Computed values

Crystal & Space group & Method & Result \\
\hline
Rb$_2$NbOF$_5$ & #107 & r²SCAN & in-plane (ab) electron effective mass 13 m_e \\
Na$_3$Y$_2$ScO$_6$ & #12 & r²SCAN & b-axis electron effective mass 0.90 m_e; m$_e$* (2° from a*) 1.1 m_e; electron mass 2° off the c-axis 1.5 m_e \\
Rb$_2$CrI$_5$ & #8 & r²SCAN+U+rVV10 & conduction-band effective mass at 3° from [10−1] 3.2 m_e; b-axis electron effective mass 4.3 m_e; conduction-band effective mass at 17° from [101] 5.8 m_e \\
In6IBr5 & C2/m & r²SCAN+rVV10 & conduction-band effective mass at 3° from [101] 0.16 m_e; b-axis electron effective mass 0.27 m_e; conduction-band effective mass at 9° from [10−1] 0.65 m_e \\
PuO2(NO3) & Imm2 & r²SCAN+rVV10 & electron effective mass along [100] 3.6 m_e; electron effective mass along [001] 3.7 m_e; b-axis electron effective mass 7.9 m_e \\
Ca$_2$PbSnCl$_8$ & #10 & r²SCAN+rVV10 & b-axis electron effective mass 0.36 m_e; electron mass 11° off the c-axis 0.94 m_e; m$_e$* (11° from a*) 6.0 m_e \\
RbHB$_2$P$_2$O$_9$ & #14 & r²SCAN & b-axis electron effective mass 0.54 m_e; conduction-band effective mass at 9° from [101] 0.55 m_e; electron m* at 24° relative to the a axis 0.58 m_e \\
KI$_2$ & #139 & r²SCAN+rVV10 & in-plane (ab) electron effective mass 3.0 m_e; electron effective mass along [001] 0.27 m_e \\
RbBaCl$_3$ & #161 & r²SCAN+rVV10 & in-plane (ab) electron effective mass 0.50 m_e; electron effective mass along [001] 0.48 m_e \\
C$_{11}$H$_{10}$N$_2$O$_3$ & #11 & r²SCAN+rVV10 & electron effective mass along [100] 1.3 m_e \\
K2BeSnSe4 & I-4 & r²SCAN+rVV10 & in-plane (ab) electron effective mass 0.48 m_e; electron effective mass along [001] 0.47 m_e \\
C$_{14}$H$_{13}$Cl$_2$NO$_4$ & #2 & r²SCAN+rVV10 & electron m* at 3° relative to the a axis 5.3 m_e; electron mass 20° off the c-axis 8.1 m_e; effective electron mass at 19° to the b* axis 14 m_e \\
CsYMgS$_3$ & #63 & r²SCAN+rVV10 & electron effective mass along [001] 0.53 m_e; electron effective mass along [100] 0.59 m_e; b-axis electron effective mass 13 m_e \\
CeOF & #166 & r²SCAN+U & in-plane (ab) electron effective mass 2.8 m_e \\
Ag2SeS3 & Cc & r²SCAN & electron m* at 11° relative to the a axis 0.41 m_e; b-axis electron effective mass 0.58 m_e; effective electron mass at 11° to the ab-plane normal 1.6 m_e \\
Ca$_6$Bi$_2$AsP & #14 & r²SCAN+rVV10 & b-axis electron effective mass 0.20 m_e; electron effective mass along [100] 0.26 m_e; conduction-band effective mass normal to the (001) plane 0.35 m_e \\